[r²SCAN] ZrScCu2Si2 (#11): density of states within about 0.4 eV of the Fermi level = 0.430 states/eV per atom
[WC] Ga2AlTe4 (#42): density of states within about 0.4 eV of the Fermi level = 0.224 states/eV per atom
[AM05] MgMnRu2 (#166): density of states within about 0.4 eV of the Fermi level = 1.113 states/eV per atom, largest spin moment on one atom = 2.368 μB
[GGA-PBEsol] Ni6Al5Ge (Cmmm): density of states within about 0.4 eV of the Fermi level = 0.400 states/eV per atom
[HSE] AuZnAs (#129) (remark: doubtful): density of states within about 0.4 eV of the Fermi level = 0.333 states/eV per atom
[mBEEF] Au2InSeS2 (#9): density of states within about 0.4 eV of the Fermi level = 0.187 states/eV per atom
[SOGGA] Hf4NbS8Te2 (P3m1), +1% uniaxial strain along [11-20]: density of states within about 0.4 eV of the Fermi level = 0.301 states/eV per atom
[HSE] monoclinic purple tungsten oxide, +1.5% (001) biaxial strain, out-of-plane dimension fixed (remark: doubtful: the cell isn't fully relaxed): density of states within about 0.4 eV of the Fermi level = 0.158 states/eV per atom, energy relative to the unstrained cell = 10.41 meV/atom, mean in-plane stress, positive in tension = 8.275 GPa